PET-MAD-S 1.6 (machine-learned potential) predicts that In5AlN4As2 (Cm) has a formation energy of -0.19 eV per atom.